Calculations on the aqueous cleavage of the Si-Si bond of Si(OH)-Si at a corner of a ten-atom cage cut from silicon and capped with H, as on a (111) face (a cluster model of silicon) by water (helped by H3PO4) (3 extra explicit H2O, [etchant] = 1 M, associative alternative to the lowest pathway found) with PBE0-D3(BJ)/SMD//B3LYP-D4 (remark: this method missed its lab check; the vibrations don't confirm a saddle) yield a Gibbs free energy of activation ΔG‡ at 25 °C for the greatest climb from the reactants or any previously reached minimum of 111.5 kJ mol⁻¹.
With rev-vdW-DF2//r²SCAN+rVV10, we obtain for the etch step (*Ge)(*Si)(*SiH)GeH + HF(g) → (*Ge)(*SiH)GeHF + *SiH (HF breaking the Ge-Si back bond) on H-covered Si<sub>0.5</sub>Ge<sub>0.5</sub>(100) surface (2×1, 1 H on each dimer atom) (Ge site, starting neighbours H 1.54 Å, Si 2.40 Å, Si 2.46 Å, Ge 2.44 Å, the 2.40 Å bond breaks, 1.22 nm² surface cell) (remark: not checked against measurements; one random arrangement of the alloy) an E<sub>ads</sub> = E(surface + reactant) − E(surface) − E(reactant) of -0.20 eV and a product energy relative to the separated reactants of 0.24 eV.
With scalar-relativistic MP2, we obtain for an isolated system of one neutral osmium atom and one neutral thallium atom (energies in the center-of-mass system, classical scattering by the repulsive branch of the lowest state identified) (remark: not checked against measurements; less sure, as one determinant describes the pair poorly) a momentum transfer cross-section σ<sub>mt</sub> at a collision energy of 100 eV of 5.95 Å² and a momentum transfer cross-section σ<sub>mt</sub> at a collision energy of 300 eV of 3.93 Å².
With hybrid DFT (HSE06), we obtain for a K interstitial defect (K<sub>i</sub>) in zinc-blende GaP (F-43m, No. 216) a r<sub>min</sub>(K–Ga), charge state q = +1 of 2.60 Å.